First-principles data

crystal  case  functional  remark  result
the reaction MoO2Br2* → MoO2Br* + Br* on Si-terminated Mo5Si3(110)  -  harmonic transition-state theory on optB88-vdW//rev-vdW-DF2  the same calculation in rev-vdW-DF2 missed its lab check on barriers; the barrier may be too low, as DFT didn't follow the whole path; it probably has a faster way to split  log10 of the forward rate constant in s⁻¹ (200 °C) 9.2; log10 of the forward rate constant in s⁻¹ (300 °C) 10.0; log10 of the forward rate constant in s⁻¹ (400 °C) 10.5; log10 of the backward rate constant in s⁻¹ (300 °C, per site at unit coverages) 2.4; log10 of the reaction probability per collision from the gas (300 °C) 0.0
the reaction Ti(CH3)Cl3* → Ti(CH3)Cl2* + Cl* on Al-terminated Al3Ti(110) precovered with 17.1 Al per nm²  1.4 nm² cell  harmonic transition-state theory on RPBE//rev-vdW-DF2  DFT didn't follow the whole path; may be too fast, as any rise to the separated fragments isn't counted; the reactant is unbound in this method, so this means little  log10 of the forward rate constant in s⁻¹ (200 °C) 7.6; log10 of the forward rate constant in s⁻¹ (300 °C) 8.3; log10 of the forward rate constant in s⁻¹ (400 °C) 8.8
reaction Cu(cyclo[CH2CH2CHCHCH2CHCHCH])* → Cu* + cyclo[CH2CH2CHCHCH2CHCHCH]* on Al/Cu-terminated η2-CuAl(001) (axes b < c < a)  -  harmonic transition-state theory on RPBE//rev-vdW-DF2  the saddle has no imaginary mode on a rigid slab  log10 of the forward rate constant in s⁻¹ (200 °C) 7.0; log10 of the forward rate constant in s⁻¹ (300 °C) 7.7; log10 of the forward rate constant in s⁻¹ (400 °C) 8.2; log10 of the backward rate constant in s⁻¹ (300 °C, per site at unit coverages) 10.0
H elimination from AlH(N(CH3)3)* on Al-terminated NiAl(100), yielding Al(N(CH3)3)* + H*  -  harmonic transition-state theory on optB88-vdW//rev-vdW-DF2  the same calculation in rev-vdW-DF2 missed its lab check on barriers  log10 of the forward rate constant in s⁻¹ (200 °C) 10.4; log10 of the forward rate constant in s⁻¹ (300 °C) 10.9; log10 of the forward rate constant in s⁻¹ (400 °C) 11.3; log10 of the backward rate constant in s⁻¹ (300 °C, per site at unit coverages) 7.1
reaction Co(acac)2* → Co(CH3C(O)CHC(CH2)O)(acac)* + H* on Co/Si-terminated CoSi(100) precovered with 14.1 Si per nm²  1.56 nm² cell, acac: acetylacetonate  harmonic transition-state theory on r2SCAN+rVV10//rev-vdW-DF2  the same calculation in rev-vdW-DF2 missed its lab check on clean surfaces' barriers; the surface itself rearranges; an adsorbed state may be short-lived; the slab's lower magnetic state isn't used; may be too fast, as any rise to the separated fragments isn't counted; may be bound too weakly, as this method favours another spin  log10 of the forward rate constant in s⁻¹ (200 °C) 1.2; log10 of the forward rate constant in s⁻¹ (300 °C) 3.1; log10 of the forward rate constant in s⁻¹ (400 °C) 4.4
cyclo[CH(SiI2)CHCHCHCH]* decomposition to (Cp)* and SiI2* over Si-terminated HfSi(210) (indexed with b < c < a)  -  harmonic transition-state theory on rev-vdW-DF2  this method missed its lab check on barriers  log10 of the forward rate constant in s⁻¹ (200 °C) 8.6; log10 of the forward rate constant in s⁻¹ (300 °C) 9.4; log10 of the forward rate constant in s⁻¹ (400 °C) 9.9; log10 of the backward rate constant in s⁻¹ (300 °C, per site at unit coverages) 6.1
CH3CH2I* dissociation to CH2CH2I* and H* on the PhEt-covered Ru(0001) surface (1.3 PhEt/nm²)  1.59 nm² cell, PhEt: ethylbenzene  harmonic transition-state theory on rev-vdW-DF2  this method missed its lab check on clean surfaces' barriers; may be too fast, as any rise to the separated fragments isn't counted; a reactant or product has no intact minimum; further bonds break past the saddle  log10 of the forward rate constant in s⁻¹ (200 °C) 12.3; log10 of the forward rate constant in s⁻¹ (300 °C) 12.5; log10 of the forward rate constant in s⁻¹ (400 °C) 12.5
the reaction CCHC* → CHC* + C* on Ir(211) precovered with 5.5 O per nm²  1.09 nm² cell  harmonic transition-state theory on optB88-vdW//rev-vdW-DF2  the same calculation in rev-vdW-DF2 missed its lab check on clean surfaces' barriers  log10 of the forward rate constant in s⁻¹ (200 °C) -0.5; log10 of the forward rate constant in s⁻¹ (300 °C) 1.9; log10 of the forward rate constant in s⁻¹ (400 °C) 3.5; log10 of the backward rate constant in s⁻¹ (300 °C, per site at unit coverages) -2.4
reaction Mo(CH2CHCH2)Cp(CO)2* → Mo(CH2CHCH2)(CO)2* + (Cp)* on Mo(110) precovered with 4.6 O per nm²  1.75 nm² cell  harmonic transition-state theory on optB88-vdW//rev-vdW-DF2  the same calculation in rev-vdW-DF2 missed its lab check on clean surfaces' barriers; the barrier may be too high, as the path starts above the reactants' lowest state; DFT didn't follow the whole path; may be too fast, as any rise to the separated fragments isn't counted  log10 of the forward rate constant in s⁻¹ (200 °C) -9.3; log10 of the forward rate constant in s⁻¹ (300 °C) -5.3; log10 of the forward rate constant in s⁻¹ (400 °C) -2.5
surface reaction SiCl4* → SiCl3* + Cl* on silicon-terminated Mo3Si(110) precovered with 3.0 CO/nm²  1.35 nm² cell  harmonic transition-state theory on optB88-vdW//rev-vdW-DF2  the same calculation in rev-vdW-DF2 missed its lab check on clean surfaces' barriers; DFT didn't follow the whole path; may be too fast, as any rise to the separated fragments isn't counted  log10 of the forward rate constant in s⁻¹ (200 °C) 7.8; log10 of the forward rate constant in s⁻¹ (300 °C) 8.6; log10 of the forward rate constant in s⁻¹ (400 °C) 9.1
the reaction cyclo[CCH2CH2CHCCH2CHCH]* → cyclo[CCH2CHCHCCH2CHCH]* + H* on Rh(100)  -  harmonic transition-state theory on RPBE//rev-vdW-DF2  -  log10 of the forward rate constant in s⁻¹ (200 °C) 8.2; log10 of the forward rate constant in s⁻¹ (300 °C) 9.0; log10 of the forward rate constant in s⁻¹ (400 °C) 9.5; log10 of the backward rate constant in s⁻¹ (300 °C, per site at unit coverages) 7.6
the reaction Ta(CH3OH)N* → TaN* + CH3OH* on N-terminated ε-TaN(10-11)  -  harmonic transition-state theory on r2SCAN+rVV10//rev-vdW-DF2  the same calculation in rev-vdW-DF2 missed its lab check on barriers  log10 of the forward rate constant in s⁻¹ (200 °C) 2.5; log10 of the forward rate constant in s⁻¹ (300 °C) 4.3; log10 of the forward rate constant in s⁻¹ (400 °C) 5.5; log10 of the backward rate constant in s⁻¹ (300 °C, per site at unit coverages) 3.7
dissociation of adsorbed Al(CH3)2Cl into adsorbed Al(CH3)2 and Cl on the Al/Ru-terminated RuAl(110) surface  -  harmonic transition-state theory on rev-vdW-DF2  this method missed its lab check on barriers; it probably has a faster way to split; no saddle, as the path falls straight to the products  log10 of the forward rate constant in s⁻¹ (200 °C) 13.0; log10 of the forward rate constant in s⁻¹ (300 °C) 12.9; log10 of the forward rate constant in s⁻¹ (400 °C) 12.8; log10 of the backward rate constant in s⁻¹ (300 °C, per site at unit coverages) 11.7; log10 of the reaction probability per collision from the gas (300 °C) 0.0
surface reaction SiHBr2_ads → SiHBr_ads + Br_ads on tetragonal MoSi2(110) terminated by both Mo and Si atoms  -  harmonic transition-state theory on rev-vdW-DF2  this method missed its lab check on barriers; the saddle has no imaginary mode on a rigid slab; the saddle is mainly another motion than the bond's breaking  log10 of the forward rate constant in s⁻¹ (200 °C) 10.1; log10 of the forward rate constant in s⁻¹ (300 °C) 10.6; log10 of the forward rate constant in s⁻¹ (400 °C) 10.9; log10 of the backward rate constant in s⁻¹ (300 °C, per site at unit coverages) 9.8
surface reaction SiH3Cl* → SiH3* + Cl* on silicon-terminated NbSi2(10-12) precovered with 7.8 CH3O/nm²  1.53 nm² cell  harmonic transition-state theory on r2SCAN+rVV10//rev-vdW-DF2  the same calculation in rev-vdW-DF2 missed its lab check on clean surfaces' barriers; the surface itself rearranges; an adsorbed state may be short-lived; it may split as it lands; the saddle has no imaginary mode on a rigid slab; the layer rearranges into a higher form than its reference, and a lower one may exist; the barrier may be too low, as DFT didn't follow the whole path  log10 of the forward rate constant in s⁻¹ (200 °C) -9.8; log10 of the forward rate constant in s⁻¹ (300 °C) -6.4; log10 of the forward rate constant in s⁻¹ (400 °C) -4.0
the reaction cyclo[C(CH3)(SiCl3)CHCHCHCH]* → cyclo[C(CH3)(SiCl2)CHCHCHCH]* + Cl* on Si-terminated ZrSi2(021) (axes c < a < b)  -  harmonic transition-state theory on optB88-vdW//rev-vdW-DF2  the same calculation in rev-vdW-DF2 missed its lab check on barriers  log10 of the forward rate constant in s⁻¹ (200 °C) 1.1; log10 of the forward rate constant in s⁻¹ (300 °C) 3.2; log10 of the forward rate constant in s⁻¹ (400 °C) 4.6; log10 of the backward rate constant in s⁻¹ (300 °C, per site at unit coverages) -6.2; log10 of the reaction probability per collision from the gas (300 °C) -5.5
the reaction cyclo[CH(SiI2)CHCHCHCH]* → cyclo[CH(SiI)CHCHCHCH]* + I* on Si/Ti-terminated Ti5Si3(0001)  -  harmonic transition-state theory on r2SCAN+rVV10//rev-vdW-DF2  the same calculation in rev-vdW-DF2 missed its lab check on barriers; the surface itself rearranges; run without spin, with rev-vdW-DF2's change with spin added; the program warned about an electronic state  log10 of the forward rate constant in s⁻¹ (200 °C) 4.9; log10 of the forward rate constant in s⁻¹ (300 °C) 6.3; log10 of the forward rate constant in s⁻¹ (400 °C) 7.3
the reaction Al(CH3)F2* → Al(CH3)F* + F* on Al-terminated Ni2Al3(10-11)  -  harmonic transition-state theory on optB88-vdW//rev-vdW-DF2  the same calculation in rev-vdW-DF2 missed its lab check on barriers  log10 of the forward rate constant in s⁻¹ (200 °C) 7.7; log10 of the forward rate constant in s⁻¹ (300 °C) 8.6; log10 of the forward rate constant in s⁻¹ (400 °C) 9.3; log10 of the backward rate constant in s⁻¹ (300 °C, per site at unit coverages) 12.2; log10 of the reaction probability per collision from the gas (300 °C) 0.0
reaction Ni(CH2CHCH2)(Cp)* → Ni(CH2CHCH)(Cp)* + H* on Ni/Si-terminated NiSi(111) precovered with 7.8 Ni per nm²  1.16 nm² cell  harmonic transition-state theory on optB88-vdW//rev-vdW-DF2  the same calculation in rev-vdW-DF2 missed its lab check on clean surfaces' barriers; an adsorbed state may be short-lived; the barrier may be far too high, as the path may not begin at the reactant's lowest pose; may be too fast, as any rise to the separated fragments isn't counted  log10 of the forward rate constant in s⁻¹ (200 °C) 4.1; log10 of the forward rate constant in s⁻¹ (300 °C) 5.6; log10 of the forward rate constant in s⁻¹ (400 °C) 6.8
reaction Zr(CH3CH(CH2)CH3)Cp2Cl* → Zr(CH3C(CH2)CH3)Cp2Cl* + H* on Al-terminated D023-ZrAl3(110)  -  harmonic transition-state theory on rev-vdW-DF2  this method missed its lab check on barriers  log10 of the forward rate constant in s⁻¹ (200 °C) 2.6; log10 of the forward rate constant in s⁻¹ (300 °C) 4.4; log10 of the forward rate constant in s⁻¹ (400 °C) 5.8; log10 of the backward rate constant in s⁻¹ (300 °C, per site at unit coverages) 5.1
reaction Co(tmeda)Cl2* → CoCl2* + tmeda* on Si-terminated CoSi2(111) precovered with 2.7 N(CH3)2 per nm²  1.49 nm² cell, tmeda: tetramethylethylenediamine  harmonic transition-state theory on rev-vdW-DF2  this method missed its lab check on clean surfaces' barriers; a bond is so stretched that an adsorbate may be little more than its pieces; includes a transfer of charge that depends on the cell, and is probably overstated; DFT didn't follow the whole path; may be too fast, as any rise to the separated fragments isn't counted; further bonds break past the saddle  log10 of the forward rate constant in s⁻¹ (200 °C) 7.5; log10 of the forward rate constant in s⁻¹ (300 °C) 8.8; log10 of the forward rate constant in s⁻¹ (400 °C) 9.7
AlCl3* → AlCl2* + Cl* step on a θ-CuAl2(101) slab with mixed Al/Cu termination  -  harmonic transition-state theory on r2SCAN+rVV10//rev-vdW-DF2  the same calculation in rev-vdW-DF2 missed its lab check on barriers  log10 of the forward rate constant in s⁻¹ (200 °C) 12.3; log10 of the forward rate constant in s⁻¹ (300 °C) 12.4; log10 of the forward rate constant in s⁻¹ (400 °C) 12.4; log10 of the backward rate constant in s⁻¹ (300 °C, per site at unit coverages) 12.2; log10 of the reaction probability per collision from the gas (300 °C) 0.0
ScI3* + H* → ScI2* + HI* on Al/Sc-terminated Al3Sc(111) with 10.3 H/nm² precoverage  1.16 nm² cell  harmonic transition-state theory on rev-vdW-DF2  this method missed its lab check on clean surfaces' barriers; the path's real top is probably higher; only an estimate, as no saddle converged; may be too fast, as any rise to the separated fragments isn't counted  log10 of the forward rate constant in s⁻¹ (200 °C, per site at unit coverages) -11.0; log10 of the forward rate constant in s⁻¹ (300 °C, per site at unit coverages) -6.5; log10 of the forward rate constant in s⁻¹ (400 °C, per site at unit coverages) -3.3
formation of MoI4* and NH2* from Mo(NH2)I4* on the Mo/N-terminated (001) facet of β-phase Mo2N  -  harmonic transition-state theory on RPBE//rev-vdW-DF2  close to its periodic image, so may depend on the cell's size; only an estimate, as no saddle converged; a reactant or product has no intact minimum; further bonds break past the saddle  log10 of the forward rate constant in s⁻¹ (200 °C) 5.5; log10 of the forward rate constant in s⁻¹ (300 °C) 6.9; log10 of the forward rate constant in s⁻¹ (400 °C) 7.9
splitting of SiH2OC(CH3)(CHC(CH3)(O))* on Pt(111) into co-product adsorbates acetylacetonate (acac*) and SiH2*  acac: acetylacetonate  harmonic transition-state theory on rev-vdW-DF2  this method missed its lab check on barriers  log10 of the forward rate constant in s⁻¹ (200 °C) 6.6; log10 of the forward rate constant in s⁻¹ (300 °C) 7.9; log10 of the forward rate constant in s⁻¹ (400 °C) 8.9; log10 of the backward rate constant in s⁻¹ (300 °C, per site at unit coverages) 11.3
the reaction SiH3CH3* → SiH2CH3* + H* on Ni-terminated δ-Ni2Si(100) (axes b < a < c) precovered with 2.9 PF3 per nm²  1.05 nm² cell  harmonic transition-state theory on rev-vdW-DF2  this method missed its lab check on clean surfaces' barriers; it may split as it lands; the layer rearranges into a higher form than its reference, and a lower one may exist  log10 of the forward rate constant in s⁻¹ (200 °C) 10.8; log10 of the forward rate constant in s⁻¹ (300 °C) 11.2; log10 of the forward rate constant in s⁻¹ (400 °C) 11.6
the reaction Al(CH3)* → Al* + CH3* on Al-terminated Al3Ta(110) precovered with 9.3 C per nm²  1.4 nm² cell  harmonic transition-state theory on rev-vdW-DF2  this method missed its lab check on clean surfaces' barriers; the surface itself rearranges; the layer rearranges into a lower form than its reference; the layer has a lower arrangement that the search missed; counts from the reactant's rearranged layer; the top may be too high, as its layer is in a higher form than the reactant's; the search may have missed a lower arrangement of the layer; may include a further rebuilding of the surface  log10 of the forward rate constant in s⁻¹ (200 °C) 12.2; log10 of the forward rate constant in s⁻¹ (300 °C) 12.2; log10 of the forward rate constant in s⁻¹ (400 °C) 12.2
reaction Hf(NH2)CpCl2* → HfCpCl2* + NH2* on Hf/N-terminated HfN(100)  -  harmonic transition-state theory on rev-vdW-DF2  this method missed its lab check on barriers  log10 of the forward rate constant in s⁻¹ (200 °C) 4.0; log10 of the forward rate constant in s⁻¹ (300 °C) 5.6; log10 of the forward rate constant in s⁻¹ (400 °C) 6.7; log10 of the backward rate constant in s⁻¹ (300 °C, per site at unit coverages) 10.6
the reaction IrF* → Ir* + F* on Si-terminated IrSi(011) (axes b < a < c) precovered with 5.1 F per nm²  1.57 nm² cell  harmonic transition-state theory on RPBE//rev-vdW-DF2  the surface itself rearranges  log10 of the forward rate constant in s⁻¹ (200 °C) 5.8; log10 of the forward rate constant in s⁻¹ (300 °C) 6.9; log10 of the forward rate constant in s⁻¹ (400 °C) 7.7